First-principles data

PET-OMAD-S (machine-learned potential) gives CsNa2LaCl6 in #146 a lowest optical phonon at the zone centre (negative if imaginary) of 39.44 cm⁻¹.
OFR2 predicts that PtAg3 in #221 (under 2 GPa pressure) has a computed band gap of 0.00 eV.
SevenNet-l3i5 (machine-learned potential) gives Cd4ZnS5 in #119 an elastic constant C44 of 23.16 GPa, a Poisson's ratio (Hill average) of 0.365, a longitudinal speed of sound in a polycrystal of 4.175 km/s, a transverse speed of sound in a polycrystal of 1.923 km/s and an elastic Debye temperature of 220.9 K.
PBEsol gives NaAcSbH in P-6m2 (+2% uniaxial strain along [0001]) a volume of 23.2 Å³ per atom.
LDA gives Lu3C in #71 a density of states within about 0.2 eV of the Fermi level of 1.087 states/eV per atom and a mean Fermi velocity of 2.377 10⁵ m/s.
r²SCAN gives KCa2InCl6 in #146 (constrained to the KCa2InBr6 lattice) a mean electronic relative permittivity of 2.588, a long-wavelength refractive index (mean over directions) of 1.609 and a birefringence (extraordinary less ordinary index) of -0.005.
r²SCAN predicts that NiSbSe in #31 (constrained to the CuSbSe lattice) has a phonon-limited resistivity at 300 K of 29.5 μΩ cm.
rVV10 predicts that AsN2F5 in #71 (remark: without LO-TO splitting) has a highest zone-center phonon of 2322 cm⁻¹.